crystal & symmetry & system & functional & density of states within about 0.4 eV of the Fermi energy [states/eV per atom] \\
\hline
ZrMn2 & P6_3/mmc, #194 & lattice fixed to that of TiMn2 & PBEsol & 1.257 \\